| formula | space group | case | method | remark | result |
|---|---|---|---|---|---|
| SiH2I(ads) on CoSi2(111) (Si-term., 3.6 CO/nm² preadsorbed) | - | 1.12 nm² cell | RPBE//rev-vdW-DF2 | the same calculation in rev-vdW-DF2 missed its lab check on clean surfaces | formation energy (against SiH4(g), HI(g) and H2(g)) -0.57 eV; change in adsorption energy from the clean surface (positive if weaker) 0.51 eV |
| amorphous mixed oxide of indium, gallium and zinc in the atomic proportions 1:1:4 | - | In atom (with a share of the trapped electrons; neighbours O at 2.08 and 2.13 Å; nearest metal Zn at 2.86 Å; 3.28 Å from the defect) at interstitial H (charge -1; as a hydroxyl; nearest metals Ga at 2.5 Å, Zn at 2.6 Å, Zn at 2.6 Å, Zn at 2.9 Å and Ga at 2.9 Å) | HSE06 on r²SCAN geometries | such values missed their lab check, which had only other elements; a learned potential made the glass; it may ionize in a larger cell; metals trap two of the electrons, and in HSE06 such forms are almost never as stable as charge +1 | quadrupole coupling C_Q of ¹¹⁵In 525 MHz; field-gradient asymmetry η 0.54 |
| WSi2 | I4/mmm | Pd diffusion by exchange with a vacancy, on W's site, paired with a vacancy of W | optB86b-vdW on r²SCAN geometries | not checked against measurements; an upper bound; activation energies built on it missed their lab check | migration barrier (within the (001) plane) 6.40 eV; upper bound on the migration barrier (in all three dimensions) 7.34 eV; top of the highest hop in which the guest moves (above the lowest guest-vacancy pair) 2.92 eV |
| TiSi2 | Fddd | V impurity, rich limits set by the pure elements or spontaneous vacancies, ignoring other compounds | RPBE on r²SCAN geometries | not checked against measurements | equilibrium activation energy of diffusion as an interstitial, from its most stable site (Ti-rich) 2.84 eV; equilibrium activation energy of diffusion as an interstitial, from its most stable site (Si-rich) 4.39 eV |
| trigonal Te | - | interstitial Pd atom | r²SCAN+rVV10 | - | distance from the Pd atom to its nearest neighbour, Te (charge +2) 2.55 Å |
| monoclinic ZrO2 | P21/c | C on O's site next to La on Zr's site, charge -1, at a 4-fold site of O, C1 symmetry | PBEsol at r²SCAN's lattice | - | bond length C-O (at the defect) 1.515 Å |
| one Sc atom on suspended single-layer h-BN with a 21.8° tilt GB made of 5-7 rings, N-N bonded | - | - | rev-vdW-DF2 on r²SCAN+rVV10 geometries | not checked against measurements; a trap on the path costs more to leave; from below, a trap on the path costs more to leave; the highest hop lies on one face, not in the crossing | barrier to pass through the sheet from where it lands (from above) 0.63 eV; barrier to pass through the sheet from where it lands (from below) 0.86 eV |
| rhombohedral LaAlO3 | R-3c | missing La atom, net spin 2 μB at charge -1 and 1 μB at charge -2 | DD-r²SCAN | - | transition level above valence band (-1/-2) 1.12 eV; transition level below conduction band (-1/-2) 5.13 eV |
| adsorbate-free GaN(10-10) | - | ordered monolayer of the carboxylic acid C19H38O2 (R-COOH → RCOO* + H*, R = octadecyl, H* on a surface anion), 4.06 molecules per nm², 2 per cell | optB88-vdW on rev-vdW-DF2 geometries | this kind of calculation missed its lab check; such changes were mostly too negative | change in work function on coating (the step in the vacuum level, with no band bending) -1.01 eV |
| α-quartz SiO2 | - | vacancy–As complex (v_Si–As_Si), in its lowest form at each charge | r2SCAN | depends on the cell's size; not checked against measurements | relaxation volume (charge 0) -3.8 Å³ |
| a (001) superlattice of anatase TiO2 and ZrO2 | - | 2 and 1 cation planes in turn, stress-free, space group C2/c, the ideal anatase cell's axes a ≤ b, single domain at 0 K and fixed strain | PBEsol | the same calculation in r2SCAN+rVV10 missed its lab check | lowest principal static permittivity 20.5; middle principal static permittivity 47.4; highest principal static permittivity 53.5 |
| non-crystalline Ga-Zn oxide of metal composition Ga:Zn = 1:1 | - | O atom (bonded to 2 Ga and 1 Zn; 3.60 Å from the defect) at an O vacancy with one H 2.2 Å away (charge -1; as H on metal; the missing O was bonded to 2 Ga and 2 Zn; the metals nearest to the vacant site are Ga at 1.4 Å, Ga at 1.6 Å, Zn at 2.1 Å, Zn at 2.6 Å and Zn at 2.7 Å) | HSE06 on r²SCAN geometries | such values missed their lab check; a learned potential made the glass; metals trap two of the electrons | quadrupole coupling C_Q of ¹⁷O 6.03 MHz |
| reaction MoCp(CO)2(NO)(g) + 1/2 CH3CH(CH3)OH(g) → Mo(s) + 1/2 CpH(g) + 1/2 CH3C(CH3)O(g) + 5/8 CH2CHCCH(g) + 3/2 CO2(g) + 1/2 HCN(g) + 1/4 N2(g) | - | - | RPBE//rev-vdW-DF2 | this method missed its lab check, putting depositions too far uphill | electronic reaction energy 0.53 eV; reaction free energy with each gas at 1 bar (200 °C) -1.32 eV; reaction free energy with each gas at 1 bar (300 °C) -1.68 eV; reaction free energy with each gas at 1 bar (400 °C) -2.03 eV |
| Ge4SeS3 | P-1 | substitutional Sb impurity at the Se site, an ordered alloy, with the pure elements as reservoirs | rev-vdW-DF2 with HSE06 band edges | not checked against measurements | formation energy with Fermi level in mid gap 1.43 eV; most stable charge with Fermi level in mid gap -1 e |
| FeF3(01-12) at its fivefold site | - | reaction Fe(acac)* + F* + Hacac(g) → Fe(acac)2* + HF(g) at a top Fe atom (originally bonded to 5 F), 1.33 nm² cell | HSE06-D3(BJ)//r²SCAN+rVV10 | not checked against measurements; a state may be metastable; crowded by its periodic images | reaction energy of the ligand's uptake 0.50 eV |
| Al(EtCp) adsorbed on Al/Ru-terminated RuAl(110) | - | - | optB88-vdW//rev-vdW-DF2 | the same calculation in rev-vdW-DF2 missed its lab check on binding energies | harmonic free energy of adsorption at 10 Pa (200 °C) -1.81 eV; harmonic free energy of adsorption at 10 Pa (300 °C) -1.53 eV; harmonic free energy of adsorption at 10 Pa (400 °C) -1.25 eV |
| amorphous-phase Ru65Mo35 | - | melt-quenched | LDA on PBEsol geometries | a learned potential made the glass | density of states at the Fermi level 0.92 states/(eV atom) |
| W | Im-3m | random distribution of Ru on the W sublattice, 12.0 per 100 lattice sites | LDA on PBEsol geometries | - | density of states at the Fermi level 0.73 states/(eV atom) |
| gas-phase protolysis MoH2Cp2 + HBr → MoHCp2Br + H2 | - | - | ωB97M-V//ωB97X-D3(BJ) | this method missed its lab check on transition metals' reaction enthalpies | reaction enthalpy at 298 K -65.1 kJ/mol; Gibbs energy of reaction at 100 °C and 1 bar -55.8 kJ/mol; Gibbs energy of reaction at 200 °C and 1 bar -53.3 kJ/mol; Gibbs energy of reaction at 300 °C and 1 bar -51.0 kJ/mol; Gibbs energy of reaction at 400 °C and 1 bar -48.7 kJ/mol |
| amorphous In-Ga-Zn oxide (In:Ga:Zn = 2:1:1) | - | O atom (bonded to 1 In, 1 Ga and 2 Zn; 2.92 Å from the defect) at an O vacancy (charge 0; the missing O was bonded to 3 In and 1 Zn; nearest metals In at 1.8 Å, Zn at 2.1 Å, In at 2.3 Å, In at 2.3 Å and Ga at 3.3 Å) | r2SCAN | not checked against measurements; a learned potential made the glass; with the core hole its sign may differ | initial-state O 1s binding-energy shift (relative to its element's mean in the defect-free film) 0.23 eV; initial-state O 1s binding-energy shift (relative to the same atom without the defect) 0.20 eV |
| monoclinic HfO2 | P21/c | Sr–C complex (Sr_Hf–C_O), charge -1, spin 1/2, on the O site with 3 Hf at a mean 2.08 Å, about C1 symmetry | PBEsol on HSE06 geometries | - | net spin on all the C atoms 0.66 electrons; net spin on all the Hf atoms 0.10 electrons; net spin on all the O atoms 0.24 electrons; net spin on all the Sr atoms 0.00 electrons |
| non-crystalline Ga-Zn oxide of metal composition Ga:Zn = 1:2 | - | Ga atom (neighbours O at 1.82, 1.85 and 1.89 Å; H at 1.60 Å; nearest metal Zn at 3.01 Å; 1.6 Å from the defect) at an O vacancy holding one H (charge 0; as H on metal; the missing O was bonded to 3 Ga; nearest metals Ga at 1.7 Å, Ga at 1.9 Å, Ga at 2.3 Å, Zn at 3.4 Å and Zn at 3.7 Å) | r2SCAN | a learned potential made the glass; it may ionize in a larger cell; this form is never the stable one in HSE06 | net s spin on the atom (in its PAW sphere) 0.003 electrons; net p spin on the atom (in its PAW sphere) 0.012 electrons; net d spin on the atom (in its PAW sphere) 0.004 electrons |
| 2H-WSe2 | - | O–O complex (O_Se–O_Se), 2H polytype, at the measured lattice, charge 0, D3h symmetry, local vibrational mode: the 2nd highest of 4, shared by the defect's O and O | r2SCAN | - | share of the mode's kinetic energy (on one of the defect's two O) 0.45; share of the mode's kinetic energy (on the other of the defect's two O) 0.45; share of the mode's kinetic energy (on a W 2.07 Å from the defect's O, the highest in share of 3 such) 0.03; share of the mode's kinetic energy (on a W 2.07 Å from the defect's O, the 2nd highest in share of 3 such) 0.03; share of the mode's kinetic energy (on a W 2.07 Å from the defect's O, the 3rd highest in share of 3 such) 0.03; angle of the motion from the c axis (for one of the defect's two O) 1 degrees |
| Os–Hg pair (neutral atoms, isolated) | - | lowest electronic state found, relative to the separate atoms | scalar-relativistic CCSD(T) | not checked against measurements; lacks spin-orbit coupling, which matters here; less sure, as one determinant describes the pair poorly | interaction energy (2 Å apart) 5.077 eV; interaction energy (2.4 Å apart) 0.613 eV; interaction energy (2.6 Å apart) 0.159 eV |
| reaction Hf(N(CH3)2)3(Cp)* → Hf(N(CH3)2)2(Cp)* + N(CH3)2* on Si-terminated HfSi(210) (axes b < c < a) | - | - | rev-vdW-DF2 | this method missed its lab check; DFT didn't follow the whole path | activation barrier from the adsorbed reactant 0.35 eV; energy of the transition state relative to the gas-phase reactant -1.26 eV |
| reaction SiH3Cl* → SiH3* + Cl* on Si-terminated NbSi2(10-12) precovered with 3.9 N(CH3)2 per nm² | - | 1.53 nm² cell | RPBE//rev-vdW-DF2 | the layer rearranges into a higher form than its reference, and a lower one may exist; any barrier to entering the layer is left out; only an estimate, as no saddle converged | energy of the transition state relative to the gas-phase reactant 1.25 eV |
| hydroxylated hexagonal La2O3(0001) (10.0 OH/nm²) | - | C atom (in C6H18N3Ta; bonded to 3 H and N; one of 6 alike) of the adsorbed product of the step O-H* + O-Ta(NMe2)4* → (O)2Ta(NMe2)3* + HNMe2 (earlier: Ta(NMe2)5 binds at O-H and loses NMe2 as HNMe2), coverage 0.83 per nm² | r²SCAN ΔSCF on r²SCAN+rVV10 geometries | not checked against measurements; one of several forms of this termination; the surface is metastable, as it has a lower form; the product may have lower forms; a little less sure, as it converged slowly | core-level C 1s binding-energy shift (relative to C bonded to 3 H and N in gaseous Ta(NMe2)5) -1.59 eV; final-state (screening) part of the C 1s shift (relative to C bonded to 3 H and N in gaseous Ta(NMe2)5) -0.80 eV |
| gaseous SiMe2(OSiMe3) | - | name: dimethyl(trimethylsiloxo)silicon | G0W0@ωB97X-D3(BJ)//ωB97X-D3(BJ) | not checked against measurements | binding energy of occupied level 13 (counted from the highest, with levels of like energy grouped) 17.7 eV; binding energy of occupied level 14 (counted from the highest, with levels of like energy grouped) 22.1 eV; binding energy of occupied level 15 (counted from the highest, with levels of like energy grouped) 22.8 eV; binding energy of occupied level 16 (counted from the highest, with levels of like energy grouped) 30.0 eV |
| non-crystalline In-Ga oxide of metal composition In:Ga = 1:2 | - | Ga atom (neighbours O at 1.90, 1.98, 2.04 and 2.04 Å; H at 1.57 Å; nearest metal Ga at 3.12 Å; 1.57 Å from the defect) at an O vacancy holding two H (charge 0; as two H on metals; the missing O was bonded to 1 In and 2 Ga; nearest metals Ga at 2.0 Å, Ga at 2.2 Å, In at 2.3 Å, Ga at 2.8 Å and Ga at 3.5 Å) | LAK ΔSCF on r²SCAN geometries | not checked against measurements; a learned potential made the glass | core-level Ga 2p binding-energy shift (relative to its element's mean in the defect-free film) -0.56 eV |
| gas-phase ligand exchange between BBr3 and BCl3 to form BBr2Cl and BBrCl2 | - | - | transition-state theory with Eckart tunneling on PW6B95-D3(BJ)//ωB97X-D3(BJ) | not checked against measurements | log10 of the rate constant in cm³ molecule⁻¹ s⁻¹ (100 °C, high-pressure limit) -23.5; log10 of the rate constant in cm³ molecule⁻¹ s⁻¹ (200 °C, high-pressure limit) -21.6; log10 of the rate constant in cm³ molecule⁻¹ s⁻¹ (300 °C, high-pressure limit) -20.3; log10 of the rate constant in cm³ molecule⁻¹ s⁻¹ (400 °C, high-pressure limit) -19.4 |
| Ir(111)-(2×2)-O (fcc hollow, 1/4 ML) | - | band of the C-C stretch of CH3 bonded to C (mixed with the rock of CH3 bonded to C; bend of CH bonded to two C and Ru; one mode per cell) at the reacting site after the step Ru(EtCp)2 → C14H17Ru* + H* (Ru(EtCp)2 dissociates at a C-H bond of an ethyl's CH3), 1.0 nm² cell | PBEsol | not checked against measurements; the product may have lower forms | infrared intensity (per cell, field normal to the surface) 0.0 km/mol |
| CCHCO adsorbed on Pt(111) | - | - | r²SCAN+rVV10//rev-vdW-DF2 | the same calculation in rev-vdW-DF2 missed its lab check | formation energy (against CH4(g), H2O(g) and H2(g)) 4.00 eV |